First-principles data

Formula, Space group, System, observed, Functional, Remark, Result
Sn6PbGeSi4, "C222, No. 21", -, -, SOGGA, -, average volume per atom 28 Å3/atom
CaTi2WO8, C2/m, "(100) surface, 10.5 Å film", -, PBEsol+DMFT, -, largest persistent d-electron local moment in the paramagnet 0.000 Bohr magnetons; largest instantaneous d-shell magnetic moment 1.210 Bohr magnetons
TaVWSi6 (1 1 0), "Fmm2, No. 42", 7.9 Å thick, -, PET-OMAD-S (machine-learned potential), -, surface energy γ 2.6 J/m^2
LiCl, "P42/mnm, No. 136", -, "LiCl (Fm-3m): band gap 9.5 eV (approximate, exciton absorption not clearly separated, optical absorption)", SCAN+rVV10, -, theoretical smallest direct gap 6.516 eV
Ti4RhAg, -, "(110) thin film, approximately 8 Å thick", -, DFT (LDA), "doubtful: the cells may be in different spin or electronic states, so their differences needn't come from the stated change", electron work function 4.3 eV
RbLaTl2I6, "R3, No. 146", "La_{Tl}^{×} (site 1 of 2), supercell size: 30 atoms", -, DFT (r2SCAN), -, mean outward displacement of first-shell atoms from the defect site -0.227 Å; max. displacement of host atoms 0.478 Å
Mg2Rh2Zn, "P4/mbm, No. 127", -, -, DFT-PBEsol, -, average volume per atom 16 Å3/atom
NaLiBe2P2, "P-3m1, No. 164", "Al_{Be}, 1 in every 8 substituted", -, HSE12, -, theoretical largest energy gap near the Fermi level 2.153 eV; theoretical gap between the highest occupied and lowest unoccupied levels 0.000 eV
Ti3V3Pt2, "R32, No. 155", -, -, r2SCAN-L, -, average volume per atom 15 Å3/atom
Ni3Cu2Ga, "C2/m, No. 12", -, -, hybrid DFT (HSE06), doubtful, density of states within about 0.4 eV of the Fermi energy 0.276 states/eV per atom
Ta4AlC3, "P63/mmc, No. 194", "Au_{Ta} (6-fold site), dopant: Au, 12.5%", -, DFT (r2SCAN), -, density of states within about 0.4 eV of the Fermi energy 0.309 states/eV per atom
SmOBr (1 0 0), "P4/nmm, No. 129", 7.8 Å thick, -, DFT-PBEsol, -, density of states within about 0.2 eV of the Fermi energy 2.209 states/eV per atom; spin polarization near the Fermi level 100 %; largest single-site spin moment (m_max) 4.988 Bohr magnetons